DFT results

Calculations on Pt3 Sc2 Ti1 (P4/mmm) with r²SCAN yield a bulk modulus of 157 GPa.